Compound & System & Functional & Result \\
\hline
gaseous Te(CF3)Cl⁺ & doublet, cation of: chloro(trifluoromethyl)tellurium & ωB97X-D3(BJ) & Te-C distance 2.227 Å; Te-Cl distance 2.227 Å; C-Te-Cl angle 95 degrees \\
gaseous TeMe2 & name: dimethyltellurium & ωB97X-D3(BJ) & Te-C distance (center to ligand) 2.126 Å; C-Te-C angle 94 degrees \\
gaseous TeMe(SH)⁺ & doublet, cation of: methyl(sulfanyl)tellurium & ωB97X-D3(BJ) & Te-C distance 2.107 Å; Te-S distance 2.304 Å; C-Te-S angle 94 degrees \\
gaseous Te(vinyl)⁺ & triplet, cation of: vinyltellurium & ωB97X-D3(BJ) & Te-C distance (center to ligand) 2.028 Å \\
gaseous Te(tBu)F⁻ & doublet, anion of: (tert-butyl)fluorotellurium & ωB97X-D3(BJ) & Te-C distance (center to ligand) 2.166 Å; Te-F distance 2.329 Å; C-Te-F angle 81 degrees \\